Calculations on rock-salt silver monochloride (uniaxially strained by +1.5% along [110]) with DFT-LDA yield an electron effective mass of 0.25 m_e. Experiment gives unstrained AgCl (Fm-3m) an electron mass of 0.431 m_e (polaron mass, cyclotron resonance). Calculations on 2H-SiC in P63mc with DFT-LDA yield a hole mass (harmonic mean over directions) of 0.753 m_e, a shear modulus (Hill average) of 189.6 GPa, a Young's modulus (Hill average) of 446.8 GPa, an elastic constant C11 of 520.3 GPa and an elastic constant C12 of 116.6 GPa. In experiments on SiC (phase not stated), the hole mass is 1 m_e (mean value), the shear modulus is 179 GPa (298 K) and the Young's modulus is 420 GPa (ceramic). With rev-vdW-DF2, we obtain for α-plumbous oxide in P4/nmm ((001) plane strained biaxially by +2.25%) an energy relative to the unstrained cell of 6.182 meV/atom and a mean in-plane stress, positive in tension of 2.143 GPa. Calculations on LiCs2SbI6 in Fm-3m ((001) plane strained biaxially by -0.75%) with PBE+D4 yield an electron effective mass of 0.33 m_e. Calculations on InSc4N5 in I4/mmm ((001) plane strained biaxially by +0.75%) with DFT (PBE) yield a lattice constant a of 3.242 Å, a lattice constant c of 22.79 Å, a density of 5.056 g/cm³, a mean distance to the nearest neighbour of 2.240 Å, a shortest distance from Sc to its first shell of neighbours of 2.208 Å and a longest distance from Sc to its first shell of neighbours of 2.326 Å. Calculations on As3GaN4 in P3m1 with PET-MAD-S 1.6 (machine-learned potential) yield a volume of 16.9 Å³/atom. Calculations on a two-dimensional structure of ZrHf4Se10 (both in-plane lattice constants changed by +2.4%) with DFT (PBEsol) yield a calculated band gap of 0.67 eV. Calculations on WMoN2 in P3m1 with PET-OMat-S (machine-learned potential) yield a formation energy of -0.22 eV/atom.